Calculated properties

rhombohedral CaMgC₃P in No. 166 by r2SCAN+rVV10 => magnetic moment per atom 0.00 Bohr magnetons per atom
NbBeAs in P4/nmm by r²SCAN => magnetic moment per atom 0.00 Bohr magnetons per atom
trigonal ZrTiNb₄ in No. 164 by r²SCAN => magnetic moment per atom 0.00 Bohr magnetons per atom
Heusler DyCu₂In by r²SCAN (remark: 4f moments left out) => magnetic moment per atom 0.00 Bohr magnetons per atom
tetragonal Na₂Pt₂B in No. 127 by PBEsol => magnetic moment per atom 0.00 Bohr magnetons per atom
wurtz-kesterite Ag₂ZnSiS₄ by r2SCAN+rVV10 => magnetic moment per atom 0.00 Bohr magnetons per atom
monoclinic potassium fluoroselenite (KSeO₂F) in No. 7 by r2SCANh => magnetic moment per atom 0.00 Bohr magnetons per atom
rhombohedral LiCa₂Al₃ in No. 166 by r²SCAN => magnetic moment per atom 0.00 Bohr magnetons per atom
rhombohedral phosphoric anhydride (P₄O₁₀) in No. 161 by r²SCAN => magnetic moment per atom 0.00 Bohr magnetons per atom
tetragonal CsRh₂As₂ in No. 139 by r²SCAN => magnetic moment per atom 0.00 Bohr magnetons per atom
DySI in Pmmn by r2SCAN+D4 (remark: 4f moments left out) => magnetic moment per atom 0.00 Bohr magnetons per atom
monoclinic lithium alanate (LiAlH₄) in No. 14 by PBE0 => magnetic moment per atom 0.00 Bohr magnetons per atom
orthorhombic Na₂SnCl₄ in No. 65 by r2SCAN+rVV10 => magnetic moment per atom 0.00 Bohr magnetons per atom
tetragonal InPb in No. 123 by r²SCAN => magnetic moment per atom 0.00 Bohr magnetons per atom
tetragonal lutetium oxide iodide (LuOI) in No. 129 by r2SCAN+D4 => magnetic moment per atom 0.00 Bohr magnetons per atom
TiPN3 in Cmc21 by r²SCAN => magnetic moment per atom 0.00 Bohr magnetons per atom
tetragonal La₂LuAl in No. 123 by r²SCAN => magnetic moment per atom 0.00 Bohr magnetons per atom
monoclinic Ti₄NbC₄N in No. 12 by r²SCAN => magnetic moment per atom 0.00 Bohr magnetons per atom
monoclinic LiSb₃O₇ in No. 7 by r2SCAN+rVV10 => magnetic moment per atom 0.00 Bohr magnetons per atom
orthorhombic La₃FeN₄ in No. 47 by r²SCAN => magnetic moment per atom 0.00 Bohr magnetons per atom
tetragonal LiSn₂ in No. 141 by r²SCAN => magnetic moment per atom 0.00 Bohr magnetons per atom
Ba3Bi2ZrO9 in P3c1 by r²SCAN => magnetic moment per atom 0.00 Bohr magnetons per atom
monoclinic RbGeBrCl₂ in No. 11 by r2SCAN+rVV10 => magnetic moment per atom 0.00 Bohr magnetons per atom
β-K2SO4-type Cs2SeO4 in Pnma by r2SCAN+rVV10 => magnetic moment per atom 0.00 Bohr magnetons per atom
Ca2SnO4 in Pbam by HSE06 => magnetic moment per atom 0.00 Bohr magnetons per atom
cubic Na₃Mg(CO₃)₂Cl in No. 203 by r²SCAN => magnetic moment per atom 0.00 Bohr magnetons per atom
tetragonal Na3SbS4 in P-421c by r²SCAN => magnetic moment per atom 0.00 Bohr magnetons per atom
orthorhombic Ge₄Ir₆As₄S₉ in No. 36 by PBEsol => magnetic moment per atom 0.00 Bohr magnetons per atom
trigonal SrBiTe₂Br in No. 156 by HSE06+D3 => magnetic moment per atom 0.00 Bohr magnetons per atom
Na2MgSnS4 in I-4 by r²SCAN => magnetic moment per atom 0.00 Bohr magnetons per atom
Ag2Al3 in P-3m1 by r²SCAN => magnetic moment per atom 0.00 Bohr magnetons per atom
Y2ZrH8 in R-3m by r²SCAN => magnetic moment per atom 0.00 Bohr magnetons per atom